Computed values

With DFT (PBEsol), we obtain for ordered SrHf₀.₅Ti₀.₅O₃ [Amm2] a mean electron effective mass of 2.24 m_e.

Calculations on ordered Sn₀.₅Ge₀.₅Si₂N₄ [Pm] (-1.2% strain applied along the [100] axis) with PBE+D3 yield a mean electron effective mass of 0.47 m_e.

With rev-vdW-DF2, we obtain for ordered Sn₀.₂₅Ge₀.₇₅Se₀.₇₅Te₀.₂₅ [Pm] (sheared by +3.6% between the [100] and [010] axes) (remark: doubtful: the gap is so narrow that the bands may be inverted) a mean electron effective mass of 0.27 m_e.

Calculations on ordered PbZr₀.₅Ti₀.₅O₃ [P4/mmm] with vdW-DF2 (remark: doubtful) yield a mean electron effective mass of 0.79 m_e.

With DFT (PBEsol), we obtain for ordered ZnS₀.₇₅Te₀.₂₅ [Cm] (-2% isotropic strain within the (001) plane) a mean electron effective mass of 0.16 m_e.

Calculations on a nanosheet of GaSe with DFT (PBEsol) yield a mean electron effective mass of 0.15 m_e.

Calculations on BiMn₂VO₇ [Cm] (-1% isotropic strain within the (001) plane) with DFT (PBE) yield a mean electron effective mass of 1.11 m_e.

With LAK, we obtain for 2H-WS₂ (-2.25% strain along the [112̄0] axis, no transverse cell relaxation) (remark: doubtful) a mean electron effective mass of 0.51 m_e.

With r2SCAN meta-GGA, we obtain for Sr₂HfPbO₆ [Amm2] a mean electron effective mass of 0.25 m_e.

Calculations on LaScNb₂O₈ [I4̄] with DFT (PBE) (remark: doubtful) yield a mean electron effective mass of 2.09 m_e.

Calculations on GeS₂ [Ibam] (+1.2% isotropic strain within the (001) plane) with r²SCAN+D3(BJ) yield a mean electron effective mass of 0.67 m_e.

Calculations on CdSiO₃ [C2/m] with PBE+D3(BJ) yield a mean electron effective mass of 0.34 m_e.

Calculations on GaAl₂N₃ [Immm] (+1.6% strain applied along the [100] axis) with DFT-LDA (remark: doubtful) yield a mean electron effective mass of 0.37 m_e.

Calculations on Y₃Si₆N₁₁ [P4bm] with r2SCAN meta-GGA (remark: doubtful) yield a mean electron effective mass of 2.12 m_e.

Calculations on CuTaS₃ [Pnma] (-2.25% strain along the [001] axis, no transverse cell relaxation) with GLLB-SC yield a mean electron effective mass of 0.92 m_e.

Calculations on TiSiN2O [Cc] with DFT (PBEsol) (remark: doubtful) yield a mean electron effective mass of 4.53 m_e.